DFT results

Task: estimate the DFT-r2SCAN result for antiperovskite CCo3Zn.
Answer: formation energy 0.1 eV/atom

Q: What does r2SCAN+rVV10 give for monoclinic Ge2O7Sr3 (P2_1/c, no. 14)?
A: The formation energy is -2.7 eV/atom.

Q: What does DFT-r2SCAN give for AlRuO4 (I41md)?
A: The formation energy is -2.0 eV/atom.

Q: What does DFT-r2SCAN give for orthorhombic In12O28OsV3 (Imm2, no. 44)?
A: The formation energy is -1.9 eV/atom.

Task: estimate the DFT-HSE06 result for NZP-type BaO24P6Ti4.
Answer: formation energy -2.8 eV/atom

Task: estimate the DFT-r2SCAN result for Nb3B4 (Immm).
Answer: formation energy -0.8 eV/atom

Task: estimate the DFT-r2SCAN result for trigonal Hf2N3Sm (P-3m1, no. 164).
Answer: formation energy -1.9 eV/atom

Q: What does r2SCAN+U give for olivine FeMgO4Si?
A: The formation energy is -2.7 eV/atom.